Simulation summary

## orthorhombic Au$_{2}$Ca (Imma, No. 74), neutral nitrogen interstitial, supercell size: 24 atoms
HSE06 results
electronic density of states near the Fermi level (within about 0.4 eV): 0.250 states/eV per atom

## orthorhombic Cu$_{2}$GeSe$_{3}$, cobalt dopant on a copper site, 25% Co doping
r²SCAN+rVV10 results
electronic density of states near the Fermi level (within about 0.4 eV): 0.195 states/eV per atom
spin polarization near the Fermi level: -24.66 %
net spin magnetization integrated over the cell: 2.252 μ_B
largest atomic spin magnetic moment: 2.060 μ_B

## orthorhombic AlGaMn (Amm2, No. 38)
PBEsol results
electronic density of states near the Fermi level (within about 0.4 eV): 0.566 states/eV per atom
spin polarization near the Fermi level: 1.05 %
largest atomic spin magnetic moment: 1.370 μ_B

## rhombohedral Ca$_{2}$GaMg$_{3}$ (R$\bar{3}$m, No. 166), indium dopant on a gallium site, 1-in-4 replacement
OFR2 results
electronic density of states near the Fermi level (within about 0.4 eV): 0.600 states/eV per atom